Calculated properties

We ran r2SCAN on MnRh₂Zn intermetallic [Fm3̄m, No. 225] and found that its mass per unit volume is 10.01 g/cm3, its energy relative to the most stable decomposition products is -25 meV atom⁻¹, its cohesive energy per atom is 4.36 eV atom⁻¹ and its DOS at E_F is 0.60 per eV per atom. We ran r2SCAN on the (20-3) surface of Mg5Zn2O7 [C2/m] and found that its surface energy γ is 1.27 J m-2.